At the r2SCAN meta-GGA level, a Cl interstitial defect in rutile (O$_2$Ti) (remark: the guest may have taken a host atom's site) shows a Cl–Ti nearest-neighbour bond length for charge +1 of 2.30 Å and a Cl–Ti nearest-neighbour bond length for charge -1 of 2.31 Å.